First-principles data

- 4H-carborundum (space group P6_3mc), Ga-on-Si substitution complexed with a vanadium-on-Si substitution, 4H polytype, charge -1, spin 1/2, on the hexagonal site of Si and the quasi-cubic site of Si, about Cs symmetry, nucleus: Si with 4 C at 1.86 to 1.89 Å, 3.1 Å from the atom with the most spin, mean of 4 alike: HSE06 (remark: the isotropic part lacks core polarization) isotropic ²⁹Si hyperfine coupling a -26.3 MHz, axial ²⁹Si hyperfine coupling b (A∥ = a + 2b) -1.56 MHz
- diffusion of the interstitial H along the Σ5 (310)[001] symmetric tilt grain boundary in fluorite CoSi2: PBEsol (remark: not checked against measurements) migration barrier (along [001]) 0.79 eV, migration barrier (along [1-30]) 1.11 eV, migration barrier in the easiest direction minus the bulk's 0.48 eV, migration barrier in the easiest direction minus the bulk's, plus the segregation energy -0.28 eV
- amorphous InGaZnO_x (In/Ga/Zn molar ratio 5/1/3), Zn atom (bonded to 4 O; 3.80 Å from the defect) at interstitial H (charge +1; as a hydroxyl; nearest metals Zn at 2.4 Å, Ga at 2.4 Å, In at 2.4 Å, In at 2.5 Å and Zn at 2.6 Å): r²SCAN (remark: such values missed their lab check; a learned potential made the glass) quadrupole coupling C_Q of ⁶⁷Zn -37.2 MHz, field-gradient asymmetry η 0.39
- polar orthorhombic (Pca21) Hf0.5Zr0.5O2 with Y on 3.12% of the cation sites and H on 1.56% of the anion sites, stress-free, one quasi-random Zr16Hf15YO63H cell, uniform polarization reversal with the polar and spacer layers swapping roles: r2SCAN+rVV10 (remark: not checked against measurements; another path to the same state is lower) switching barrier 100.2 meV per formula unit
- gas-phase abstraction pathway from Al(CH3)2Cl + F to Al(CH2)(CH3)Cl + HF: CCSD(T)//ωB97X-D3(BJ) (remark: the same calculation in ωB97M-V missed its lab check on activation energies; the saddle lies below the separated products) activation enthalpy at 298 K (from separated reactants, doublet path) -184.2 kJ/mol
- quartz (silicon(IV) oxide) (space group P3_221), Al-on-Si substitution complexed with a Sn-on-Si substitution (Al_Si–Sn_Si), 0 charge state, S = 1/2, symmetry close to C1: HSE06 (remark: HSE06, which gave the structure, may spread the hole too far) net spin on all the Al atoms -0.01 electrons, net spin on all the O atoms 1.02 electrons, net spin on all the Si atoms 0.00 electrons, net spin on all the Sn atoms -0.01 electrons
- amorphous InGaZnO_x (In/Ga/Zn molar ratio 3/1/2), O atom (bonded to 3 In and 1 Zn; 3.37 Å from the defect) at an O vacancy holding one H (charge -1; as H on metal; the missing O was bonded to 1 In and 2 Zn; nearest metals Zn at 1.8 Å, In at 1.9 Å, Zn at 1.9 Å, In at 3.1 Å and Ga at 3.5 Å): HSE06 on r2SCAN geometries (remark: such values missed their lab check; a learned potential made the glass; it may ionize in a larger cell; metals trap two of the electrons, and in HSE06 such forms are almost never as stable as charge +1) quadrupole coupling C_Q of ¹⁷O 2.09 MHz
- reaction Mo(CH2CHCH2)Cp(CO)2* → Mo(CH2CHCH2)Cp(CO)* + CO* on Mo(321) precovered with 10.8 H per nm², 1.67 nm² surface supercell: r2SCAN+rVV10//rev-vdW-DF2 (remark: the same calculation in rev-vdW-DF2 missed its lab check on clean surfaces' barriers; an adsorbate's ring lies on the surface, and has nearly left its metal; the saddle has no imaginary mode on a rigid slab) activation barrier from the adsorbed reactant 0.37 eV